At the r²SCAN+rVV10 shifted to the HSE06 gap level, tetragonal Cs2Mg2InCl7 (#139) shows a refractive index at long wavelengths of 1.78, an electronic permittivity of 3.17, a refractive index at 589 nm of 1.82, a birefringence at long wavelengths of 0.000, a birefringence at 589 nm of 0.001 and a Abbe number of 32.
At the r²SCAN+rVV10 shifted to the HSE06 gap level, CsLiCl2 (C2/c) shows a refractive index at long wavelengths of 1.61, an electronic permittivity of 2.60, a refractive index at 589 nm of 1.63, a birefringence at long wavelengths of 0.006, a birefringence at 589 nm of 0.006 and a Abbe number of 51.
At the r²SCAN shifted to the HSE06 gap level, BiIn2RuO8 (Cmmm) shows a refractive index at long wavelengths of 2.62, an electronic permittivity of 6.84, a refractive index at 589 nm of 2.97, a birefringence at long wavelengths of 0.614, a birefringence at 589 nm of 1.032 and an onset of direct absorption at 1 per μm of 1.82 eV.
According to r²SCAN+U shifted to the HSE06 gap, Sr11LaFe6Mo6O36 (P1) has a refractive index at long wavelengths of 2.52, an electronic permittivity of 6.33, a refractive index at 589 nm of 2.17, a birefringence at long wavelengths of 0.077, a birefringence at 589 nm of 0.332 and an onset of direct absorption at 1 per μm of 1.35 eV.
According to r²SCAN+rVV10 shifted to the HSE06 gap, monoclinic K2NpSnS4 (#10) has a refractive index at long wavelengths of 2.56, an electronic permittivity of 6.57, a refractive index at 589 nm of 2.61, a birefringence at long wavelengths of 0.502, a birefringence at 589 nm of 0.409 and an onset of direct absorption at 1 per μm of 1.35 eV.
At the r²SCAN shifted to the HSE06 gap level, monoclinic CsPdP2O7 (#5) shows a refractive index at long wavelengths of 1.75, an electronic permittivity of 3.05, a refractive index at 589 nm of 1.85, a birefringence at long wavelengths of 0.207, a birefringence at 589 nm of 0.314 and an onset of direct absorption at 1 per μm of 2.48 eV.
According to r²SCAN+rVV10 shifted to the HSE06 gap, AgAsBr4 (C2/c) has a refractive index at long wavelengths of 2.46, an electronic permittivity of 6.08, a refractive index at 589 nm of 2.72, a birefringence at long wavelengths of 0.467, a birefringence at 589 nm of 0.759 and a Abbe number of 6.1.
At the r²SCAN+rVV10 shifted to the HSE06 gap level, rhombohedral CsTlBr2 (#166) shows a refractive index at long wavelengths of 1.86, an electronic permittivity of 3.46, a refractive index at 589 nm of 1.91, a birefringence at long wavelengths of 0.021, a birefringence at 589 nm of 0.025 and a Abbe number of 22.
According to r²SCAN+rVV10 shifted to the HSE06 gap, triclinic C8H11N5O4 (#2) has a refractive index at long wavelengths of 1.72, an electronic permittivity of 2.98, a refractive index at 589 nm of 1.76, a birefringence at long wavelengths of 0.458, a birefringence at 589 nm of 0.507 and a Abbe number of 26.
At the r²SCAN shifted to the HSE06 gap level, monoclinic Sm2OS2 (#14) shows a refractive index at long wavelengths of 2.38, an electronic permittivity of 5.66, a refractive index at 589 nm of 2.49, a birefringence at long wavelengths of 0.068, a birefringence at 589 nm of 0.080 and a Abbe number of 17.
At the r²SCAN+rVV10 shifted to the HSE06 gap level, cubic RuO4 (ruthenium tetroxide) (#218) shows a refractive index at long wavelengths of 2.33, an electronic permittivity of 5.44, a refractive index at 589 nm of 2.49, a Abbe number of 11, an onset of direct absorption at 1 per μm of 3.63 eV and a calculated onset above band gap of 0.07 eV.
According to r²SCAN shifted to the HSE06 gap, orthorhombic Li5PS4F2 (#38) has a refractive index at long wavelengths of 2.03, an electronic permittivity of 4.13, a refractive index at 589 nm of 2.10, a birefringence at long wavelengths of 0.008, a birefringence at 589 nm of 0.010 and a Abbe number of 21.